Simulation summary

Formula & System & Functional & Remark & Result \\
\hline
interstitial O in amorphous In-Ga-Zn-O with an In:Ga:Zn atomic ratio of 1:3:2 & peroxide configuration when the defect charge is 0, one O coordinated by Ga (1.87 Å) and two Zn (2.06, 2.44 Å), the other by two Zn (1.94, 1.99 Å), Fermi energy at the conduction band edge, relative to ½O2 & DD-PBE0 & a learned potential made the glass; not checked against measurements, and a related check on crystals missed; one site in one model & ΔEf (charge 0) 1.07 eV; ΔEf (charge -2) -2.05 eV \\
Ta(HBr)NBr3 adsorbed on the N-terminated (10-11) surface of ε-TaN & - & optB88-vdW//rev-vdW-DF2 & the same calculation in rev-vdW-DF2 missed its lab check; some starts fell apart, so it may be short-lived & energy of formation from Ta(s), HBr(g), NH3(g) and H2(g) -7.80 eV \\
ring-C5 adsorbed on Ru(0001) & ring-C5: a ring of bare carbon atoms & rev-vdW-DF2 & this method missed its lab check & formation energy relative to CH4(g) and H2(g) 8.92 eV \\
adsorbed SiClOH on Si-terminated Mo5Si3(110) & - & RPBE//rev-vdW-DF2 & the same calculation in rev-vdW-DF2 missed its lab check & E_f (vs. H2O(g), SiH4(g), HCl(g), H2(g)) -1.84 eV \\
interstitial fluorine in amorphous InGaZnO4 quenched at 3 K/ps & site where it relaxes to a fluoride ion in the -1 charge state, F coordinated to two In (2.17, 2.23 Å) and one Zn (2.47 Å), Fermi level at the CBM, referenced to ½F2 & DFT-HSE06 & a learned potential made the glass; not checked against measurements; one site in one model & ΔEf (charge -1) -2.92 eV \\
RhCl(PF3) adsorbed on Rh(111) precovered with 6.0 O per nm² & 1.01 nm² cell & rev-vdW-DF2 & this method missed its lab check on clean surfaces & formation energy w.r.t. Rh(s) + HCl(g) + HF(g) + PH3(g) + H2(g) -2.31 eV; shift in adsorption energy vs. the clean surface (positive if weaker) 0.90 eV \\
adsorbed Ni(NO) on Si-terminated NiSi2(111) & - & optB88-vdW//rev-vdW-DF2 & the same calculation in rev-vdW-DF2 missed its lab check & energy of formation from Ni(s), NH3(g), H2O(g) and H2(g) 2.46 eV \\
one F atom replacing one O atom in amorphous In-Ga-Zn oxide (In:Ga:Zn atomic ratio 3:2:1) & at an O site with original In–O bond lengths of 2.08, 2.13 and 2.27 Å, EF at the CBM, referenced to ½F2 and ½O2 & DFT-HSE06 & a learned potential made the glass; not checked against measurements; one site in one model & ΔEf (charge +1) -1.31 eV; ΔEf (charge -1) -0.41 eV \\